CaCoNi2Ga4 (R-3m), -1.5% biaxial strain in the (10-10) plane
functional: r²SCAN
volume: 15.3 Å³ per atom

SrCF (C2/m, No. 12), -1.5% biaxial strain in the (001) plane
functional: WC
computed smallest direct gap: 3.572 eV

CdMg3O4 (Pmm2, No. 25)
functional: GGA-PBEsol
bulk modulus: 116 GPa

Mo3Co4Ni5 (P4/mmm, No. 123), -2.25% uniaxial strain along [110]
functional: LDA
computed band gap: 0.00 eV

Gd2CoAl4Si2 (I4/mmm, No. 139)
functional: MACE-MPA-0 (machine-learned potential)
volume: 18.3 Å³ per atom

InAlTe2 (Cm, No. 8)
functional: HSE
volume: 32.6 Å³ per atom

ScRhNiSn (I-4m2, No. 119), on the lattice of ScRhPtSn
functional: r²SCAN
remark: doubtful: the average over energy may be far from the value at the Fermi level itself, and can even change the other way
density of states within about 0.2 eV of the Fermi level: 0.622 states/eV per atom

Co2AlIn (P-3m1, No. 164)
functional: LDA
remark: doubtful: it includes the strain energy of another functional's geometry
formation energy: -0.21 eV per atom

GdCuSi (P63/mmc, No. 194)
functional: GGA-PBEsol
lattice constant a: 4.114 Å
lattice constant c: 7.543 Å
density: 7.475 g/cm³
mean distance to the nearest neighbour: 2.595 Å
shortest distance from Cu to its first shell of neighbours: 2.375 Å
longest distance from Cu to its first shell of neighbours: 2.375 Å

Ru3Co2Rh3 (Pmm2, No. 25), at 5 GPa
functional: r²SCAN
magnetic moment: 0.55 μB per atom

Ti2Sn2S7Se (P3m1, No. 156), on the lattice of Hf2Sn2S7Se
functional: HISS
computed smallest direct gap: 1.394 eV

CdMgS2 (I-42d)
functional: HSE
volume: 24.0 Å³ per atom